Calculated properties

LiSc2O3 [Cmmm] by derived from the RPA on formation and cohesion (on r²SCAN's orbitals) => formation energy per O atom by the RPA -6.37 eV